With vdW-DF2, we obtain for AlMe2Cl adsorbed on bare θ-TaN(0001), ending in Ta (coverage 1.12 per nm², intact) (remark: the same calculation in r2SCAN+rVV10 missed its lab check; the surface is metastable, as it has a lower form; at best metastable, as a reacted form is lower in r2SCAN+rVV10) a ΔE_ads relative to ½ [Al(CH3)2Cl]2(g) of -0.98 eV.

Calculations on the CH3C(CH3)C(CH3)CH3/Ru(10-11) adsorption system with detailed balance with unit sticking on rev-vdW-DF2 (remark: this method missed its lab check on binding energies) yield a lg(k_des/s⁻¹) at T = 200 °C of 2.8, a lg(k_des/s⁻¹) at T = 300 °C of 5.6 and a lg(k_des/s⁻¹) at T = 400 °C of 7.5.

Calculations on the ligand transfer O* + SF4 → O-SF3* + F*, which hands F to a top Co atom (originally bonded to 5 O) on CoO(100) at zero adsorbate coverage (1.42 nm^2 surface supercell) with RPBE//r2SCAN+rVV10 (remark: not checked against measurements) yield a reaction energy from the separated reactants to the product of -0.32 eV and a lowest reaction energy found among the sites, separated reactants to product of -0.66 eV.

With r2SCAN+rVV10 with PBEsol's Born charges and ε∞, we obtain for a rutile cell of 8 TiO2 formula units with substitution of 1 Er for Ti and 1 F for O (lowest-energy config. found, zero-stress cell, s.g. Cm, ideal-rutile axes a ≤ b, monodomain, const. strain, 0 K) (remark: this method missed its lab check; the cell is polar, so this may be a frozen ferroelectric's response; undoped rutile TiO2 comes out much too soft) an isotropic average of the static dielectric tensor of 81.7, a static dielectric tensor component εaa of 86.7, a static permittivity εb of 86.7 and a static relative permittivity along the c axis of 71.8.

With r2SCAN-D4//ωB97X-D3(BJ), we obtain for the gas-phase dissociative ionization e⁻ + MoO2Cl(NEt2) → MoOCl(NEt2)⁺ + O + 2 e⁻ (remark: not checked against measurements) a thermodynamic energy threshold E_thr at 0 K of 13.85 eV.

With LAK on r2SCAN geometries, we obtain for an O atom (bonded to 1 In and 3 Zn; 3.06 Å from the defect) at interstitial H (charge -1; as a hydroxyl; nearest metals Zn at 2.5 Å, Zn at 2.6 Å, Zn at 2.7 Å, Ga at 2.8 Å and Ga at 2.8 Å) in amorphous oxide with a metal composition of In:Ga:Zn = 1:3:6 (remark: such values missed their lab check; a learned potential made the glass; metals trap two of the electrons, and in HSE06 such forms are almost never as stable as charge +1) a ¹⁷O quadrupolar coupling constant C_Q of -1.66 MHz.

With DFT (r2SCAN), we obtain for an O atom (bonded to 1 In, 1 Ga and 1 Zn; 3.63 Å from the defect) at interstitial H (charge -1; as a hydroxyl; nearest metals Ga at 2.5 Å, Zn at 2.5 Å, In at 2.6 Å, In at 2.6 Å and Zn at 3.3 Å) in amorphous InGaZnO4 (cooled at 3 K/ps) (remark: not checked against measurements; a learned potential made the glass; it may ionize in a larger cell; metals trap two of the electrons, and in HSE06 such forms are almost never as stable as charge +1; without the cell's charged background, about 0.2 eV higher per unit of positive charge; with the core hole its sign may differ) an initial-state ΔBE(O 1s) vs. the O mean in the defect-free film of -0.36 eV and an initial-state chemical shift of the O 1s XPS binding energy from the same atom's defect-free value of -0.03 eV.

Calculations on the reaction CH3CHC* → CH2CHC* + H* on Co(0001) with r2SCAN+rVV10//rev-vdW-DF2 (remark: the same calculation in rev-vdW-DF2 missed its lab check) yield a transition-state energy relative to the adsorbed reactant of 0.99 eV.

Calculations on an extra Zn atom in PSG with P:Si = 1:8 (q = +1, midgap Fermi level, mean over the most stable site in each supercell) with PBEsol on r2SCAN geometries (remark: not checked against measurements; the glass is a bond-switching model) yield an insertion energy relative to bulk Zn of 1.85 eV and an E_sol vs. isolated Zn atom of 0.27 eV.

Calculations on one CH4 molecule in SiO2 glass (static structure, most stable location in one simulation box, center-to-nearest-atom distance in undisturbed glass: 3 Å, shortest contact: H···O 2.44 Å) with r2SCAN+rVV10 (remark: a learned potential made the glass) yield a 13th highest harmonic frequency of the guest (host atoms fixed) of 170 cm-1, a 14th highest harmonic frequency of the guest (host atoms fixed) of 120 cm-1 and a 15th highest harmonic frequency of the guest (host atoms fixed) of 80 cm-1.

With DFT (r2SCAN), we obtain for the MnP-type NiSi (110) twin boundary with Mg in place of Ni (number of solute atoms per unit GB area = 1.47 nm⁻²) a nearest-neighbor Mg-Si distance (shortest) of 2.49 Å, a nearest-neighbor Mg-Ni distance (shortest) of 2.62 Å, a Bader charge of the Mg solute of 1.60 e and an expansion normal to the boundary relative to the clean boundary of 0.10 Å.

Calculations on TiN(111), with a full layer of O in the places of the next N, after adsorbing 19.4 Cl per nm² (0.93 nm² cell) with RPBE//r2SCAN+rVV10 (remark: a rebuilt layer, which a real surface needn't reach) yield a work function of 6.20 eV and a work function shift with respect to the unmodified surface of 0.83 eV.

With ωB97M-V/C-PCM//B3LYP-D4, we obtain for the aqueous cleavage of the Si-H bond of SiH(GeH3)F-H (a cluster model of SiGe) by OH⁻ (3 further explicit waters, etchant at 1 mol/L, associative path) (remark: this method missed its lab check) a ΔGRC relative to isolated reactants (T = 25 °C) of 43.8 kJ/mol, a ΔG(INT1, adduct) at 25 °C relative to separated reactants of -31.3 kJ/mol, a Gibbs energy of the 2nd intermediate with respect to the infinitely separated reactants at 25 °C (bond ruptured, new group attached to the centre) of 18.3 kJ/mol and a G(product complex) − G(separated reactants) at 25 °C of -106.8 kJ/mol.

Calculations on the reaction O-H* + ZnEt2 → O-ZnEt* + C2H6 (first ligand exchange) on hydroxylated m-HfO2(-111), OH_t = 2.3 nm⁻² and OH_br = 2.3 nm⁻² (t = terminal, br = bridging) (periodic surface cell, 1.31 nm²) with HSE06-D3(BJ)//r2SCAN+rVV10 (remark: r2SCAN+rVV10 missed its lab check on barriers; a higher saddle may lie on the way) yield an Ea from the adsorbed state of 1.05 eV, an ETS relative to separated reactants of -0.57 eV, an Eb,rev referenced to the adsorbed products of 1.35 eV and an energetic span δE, max(Ej − Ei) with state j after state i, desorption included of 1.05 eV.

With harmonic transition-state theory on RPBE//rev-vdW-DF2, we obtain for the reaction Al(CH3CH(CH2)CH3)(Cp)* → Al(CH3CH(CH2)CH3)* + (Cp)* on Al/Co-terminated CoAl(110) (remark: the program warned about an electronic state) a log10(k1/s⁻¹), forward step, T = 200 °C of 9.9, a log10(k1/s⁻¹), forward step, T = 300 °C of 10.5 and a log10(k1/s⁻¹), forward step, T = 400 °C of 10.9.

With DFT (PBEsol), we obtain for La-substituted polar orthorhombic ZrO2 with La on 6.25% of cation sites and 1.56% of the O sites vacant to compensate it (film orientation (001), biaxial strain -3%, alloy model: one Zr30La2O63 SQS, domain state: single, tensor axes: 1 = long axis, 3 = P direction from the fluorite reference) (remark: not checked against measurements) an elastic constant C44 of 79 GPa, an elastic constant C55 of 84 GPa and an elastic constant C66 of 123 GPa.

Calculations on an ordered monolayer of the thiol C2H6S (R-SH → RS* + ½ H2, R = ethyl) on unmodified molybdenum (110) (grafting density 4.77 molecules/nm², 1 per simulation cell) with rev-vdW-DF2 (remark: this kind of calculation missed its lab check; such changes were mostly too negative) yield a coating-induced work function change of -2.09 eV.

Calculations on Mo_i in cubic BAs (dopant-favourable growth limit, μ_Mo − μ_Mo(elemental) = -0.86 eV) with r2SCAN with HSE06 band edges (remark: a lower state may be missing; not checked against measurements) yield a formation energy at the VBM for charge state +2 of 5.55 eV, a formation energy at the VBM for charge state +1 of 5.63 eV, a formation energy at the VBM for charge state 0 of 6.20 eV, a formation energy at the VBM for charge state -1 of 8.34 eV and a defect formation energy with EF halfway between the VBM and CBM of 6.20 eV.

Calculations on a Cl atom (in ClMoO2; bonded to Mo) of the adsorbed product of the step MoO2Cl2 → MoO2Cl* + Cl* on bare, unpassivated (-111) surface of the monoclinic polymorph of ZrO2 (adsorbate coverage of 0.75 per nm²) with HSE06 ΔSCF on r2SCAN+rVV10 geometries (remark: its lab check passed, but had no case like this; the product may have lower forms) yield a Cl 2p3/2 BE (vs. E_vac of the adsorbate-free surface, one-point calibration to experiment) of 204.78 eV.

With rev-vdW-DF2 on r2SCAN+rVV10 geometries, we obtain for the reaction Si-Si + NH3 → Si-NH2 + H-Si of one molecule with one Si-Si bond in hydrogenated amorphous silicon, with 10% H (modelled as H12Si108) (lowest found in a search over such bonds) (remark: barely checked against measurements; a learned potential made the glass; some cells of the glass have a lower form; probably about 0.2 eV too low, to judge by coupled cluster on molecules; the energy may include a settling of the glass) a TS energy (relative to the isolated molecule and bare glass) of 0.44 eV.

With rev-vdW-DF2 on r2SCAN+rVV10 geometries, we obtain for one Ca atom on substrate-free monolayer 1H-MoS2 with a Mo-centred vacancy including three of its first-shell S atoms (cut from the top face) (remark: not checked against measurements; leaving the opening costs more) a penetration barrier from above, relative to the landing site of 1.29 eV and an energy barrier for penetration through the sheet from below, measured from the landing site of 1.24 eV.

Calculations on pseudomorphic Mg on O-terminated TiN(111) (1 ML O at the next N positions) with r2SCAN+rVV10 (remark: this method missed its lab check on wetting; an idealized termination) yield a differential formation energy per atom of monolayer 1, unstrained bulk metal reference (wetting if negative) of -0.22 eV, a ΔEf (ML 2) per atom vs. unstrained bulk metal of -0.04 eV, a ΔEf (ML 3) per atom vs. unstrained bulk metal of 0.04 eV, a formation energy of the first monolayer per unit area, from the bulk metal and the bare substrate of -0.47 J/m^2 and an Eb(1 ML) = (E_slab + N E_atom − EML/slab)/N of 2.04 eV.

With unimolecular rate theory on r2SCAN-D4//PBE0-D3(BJ), we obtain for gaseous Nb((CH3)3CN)(N(CH3)2)3 (p = 10 Pa, p(N2) = 100 Pa) (remark: the same calculation in ωB97M-V missed its lab check on main-group rates) an upper-limit log10 k_tot (k_tot in s⁻¹), single-step unimolecular dissociation, all channels, 100 °C of -12.2, an upper-limit log10 k_tot (k_tot in s⁻¹), single-step unimolecular dissociation, all channels, 200 °C of -6.4, an upper-limit log10 k_tot (k_tot in s⁻¹), single-step unimolecular dissociation, all channels, 300 °C of -2.1, an upper-limit log10 k_tot (k_tot in s⁻¹), single-step unimolecular dissociation, all channels, 400 °C of 1.1 and a lower bound on the temperature at which the total one-step unimolecular decomposition rate reaches 0.01 s⁻¹ of 300 °C.

With HSE06 + Boltzmann transport with a constant mean free path, we obtain for hexagonal SrZn5 intermetallic (P6/mmm) (after r2SCAN structural relaxation) (remark: the same calculation in r2SCAN missed its lab check) a 295 K Hall concentration (unsigned, from the mean Hall coefficient) of 5.02 ×10²² cm⁻³ and a μH/λ at 295 K (mean free path λ in nm) of 1.01 cm² V⁻¹ s⁻¹.

With r2SCAN on r2SCAN+rVV10 geometries, we obtain for one CO2 molecule in hydrogenated silicon nitride glass (SiN:H, H atomic fraction 20%) represented by Si44N62H26 (remark: not checked against measurements; the glass is a bond-switching model; for the intact gas, which may also react with the glass) a solution energy E_sol at the lowest-energy site (gas-phase reference, negative = bound, median over 5 simulation cells) of 0.17 eV.

With rev-vdW-DF2, we obtain for AlHI2 adsorbed on the Al-terminated (110) surface of γ-TiAl (remark: this method missed its lab check) an adsorbate binding energy (negative = attractive) of -2.28 eV and an E_form (ref. Al(s), HI(g), H2(g)) of -3.70 eV.

With r2SCAN+rVV10, we obtain for rutile TiO2 with 1 Si for Ti in 8 formula units ((101) film clamped to the lattice of RuO2, space group P-1, the ideal rutile cell's axes) (remark: this method missed its lab check; r2SCAN+rVV10 missed a lab check of how strain shifts anatase's soft mode; undoped rutile TiO2 comes out much too soft) a polar soft-mode frequency ωSM along a of 166 cm-1, a soft-mode frequency along the b axis of 166 cm-1, a soft-mode frequency (E ∥ c) of 126 cm-1, a soft-mode fraction of the ionic dielectric constant along a of 0.36, a soft-mode fraction of the ionic dielectric tensor component ε_ion,bb of 0.20 and a relative contribution of the soft mode to the lattice dielectric constant along c of 0.35.

Calculations on Al on Si's site in Si2N2O (Cmc21) (charge 0, spin 1/2, about C1 symmetry, nucleus: Si with 1 O at 1.61 Å and 3 N at 1.71 to 1.76 Å, 1.76 Å from the atom with the most spin, mean of 2 alike) with PBEsol on HSE06 geometries yield a local spin population from Voronoi analysis of -0.001 electrons.

Calculations on t-phase Hf0.5Zr0.5O2 (space group P42/nmc) with 6.25 cation% Si (no applied stress, one SQS realization with cell contents Hf15Zr15Si2O64) with DFT (LDA) (remark: not checked against measurements; the tetragonal cell is distorted, and is tetragonal only on average; the cell is held, and may deform if free) yield a mean optical dielectric constant of 5.25.

With rev-vdW-DF2, we obtain for the sublimation 1/4 Ta4Cl16F4(s) → TaCl4F(g) (molecular crystal, space group I-4, 1 formula unit per primitive cell) (remark: this method missed its lab check on differences between like compounds; probably too high, as the crystal has no thermal expansion or disorder) an entropy of sublimation at 298 K and 1 bar of 190 J/(mol K).

With harmonic transition-state theory on rev-vdW-DF2, we obtain for the reaction W(N(CH3)2)2* + H* → W(N(CH3)2)* + HN(CH3)2* on W(110) (remark: this method missed its lab check on barriers; no saddle was found on the path) a log10 of the forward reaction rate per site in s⁻¹ at unit coverages and 200 °C of -9.6, a log10 of the forward reaction rate per site in s⁻¹ at unit coverages and 300 °C of -5.4, a log10 of the forward reaction rate per site in s⁻¹ at unit coverages and 400 °C of -2.4 and a log10 of the backward rate constant in site⁻¹ s⁻¹ at 300 °C and unit coverages of 9.0.

With DFT (r2SCAN), we obtain for hydrogen trapped by the boron vacancy in hexagonal TaB2 (tantalum boride) (P6/mmm) (H adjacent to 3 Ta and 4 B) (remark: the real crystal is probably full of vacancies, unlike this ideal one) a Bader charge on H of -0.40 e and a H Bader volume of 3.4 Å^3.